Calculated properties

We ran DFT-r2SCAN on orthorhombic SnAuNa [Pnma, No. 62] and found that its calculated density is 8.03 g/cm^3, its E_compound − E_competing phases is -36 meV/atom, its cohesive energy per atom is 2.97 eV per atom and its DOS at E_F is 0.23 per eV per atom.
When monoclinic PdSr2C3 [P2/m, No. 10] is calculated with DFT-r2SCAN, the calculated density is 5.20 g/cm^3, the cohesive energy per atom is 5.28 eV per atom and the DOS at E_F is 0.157 per eV per atom.
We ran r2SCAN+rVV10 on Tl2PbHfS4 [C2/c] and found that its calculated density is 7.59 g/cm^3, its E_compound − E_competing phases is -9 meV/atom and its cohesive energy per atom is 4.41 eV per atom.
When wurtz-stannite MgCu2SiSe4 is calculated with DFT-r2SCAN, the calculated density is 4.68 g/cm^3, the E_compound − E_competing phases is 14 meV/atom and the cohesive energy per atom is 3.68 eV per atom. In experiments on it, the density is 4.676 g/cm³ (orthorhombic, single crystal, calculated from X-ray cell).
We ran r2SCAN+rVV10 on trigonal LiKSiF6 [P312, No. 149] and found that its calculated density is 2.62 g/cm^3, its E_compound − E_competing phases is 21 meV/atom and its cohesive energy per atom is 4.83 eV per atom.
We ran DFT-r2SCAN on triclinic Na2KB3O6 [P-1, No. 2] and found that its calculated density is 2.41 g/cm^3, its E_compound − E_competing phases is 14 meV/atom and its cohesive energy per atom is 5.65 eV per atom.
When Ho2MgGe2 [P4/mbm] is calculated with DFT-r2SCAN, the calculated density is 7.59 g/cm^3, the E_compound − E_competing phases is -26 meV/atom and the DOS at E_F is 0.24 per eV per atom.
When Na4Al3Si3O12I [P-43n] is calculated with DFT-r2SCAN, the calculated density is 2.62 g/cm^3, the E_compound − E_competing phases is -28 meV/atom and the cohesive energy per atom is 5.68 eV per atom.
When rhombohedral AlAuS2 [R-3m, No. 166] is calculated with vdW-DF-cx, the calculated density is 6.22 g/cm^3 and the E_compound − E_competing phases is -26 meV/atom.
When K2NaScO3 [Cmme] is calculated with r2SCAN+rVV10, the calculated density is 2.63 g/cm^3, the E_compound − E_competing phases is 32 meV/atom and the cohesive energy per atom is 4.55 eV per atom.
We ran r2SCAN+rVV10 on tetragonal PtK2H4 [I4/mmm, No. 139] (spin polarization neglected) and found that its calculated density is 3.73 g/cm^3 and its cohesive energy per atom is 2.94 eV per atom.
When scotlandite (lead sulphite) is calculated with DFT-r2SCAN, the calculated density is 6.47 g/cm^3, the E_compound − E_competing phases is 100 meV/atom and the cohesive energy per atom is 4.25 eV per atom. When it is measured, the density is 6.37 g/cm³ (scotlandite, measured specific gravity).